## a free-standing (001) film of 8 cation layers cut from tetragonal (P42/nmc) Hf0.5Zr0.5O2, indexed on a 3.6 × 3.6 × 5.2 Å cell, Hf and Zr in alternate planes, with 2 H2O taken up on each face per 26 Å² cell
r2SCAN+rVV10 results
remark: not checked against measurements; it may have no barrier to the lower form; sensitive to the arrangement of H; only metastable
vertical distance from cation layer 1 to cation layer 2, counted from the face where the vacuum level is higher: 2.554 Å
vertical distance from cation layer 2 to cation layer 3, counted from the face where the vacuum level is higher: 2.553 Å
vertical distance from cation layer 3 to cation layer 4, counted from the face where the vacuum level is higher: 2.572 Å
vertical distance from cation layer 4 to cation layer 5, counted from the face where the vacuum level is higher: 2.581 Å
vertical distance from cation layer 5 to cation layer 6, counted from the face where the vacuum level is higher: 2.586 Å
vertical distance from cation layer 6 to cation layer 7, counted from the face where the vacuum level is higher: 2.589 Å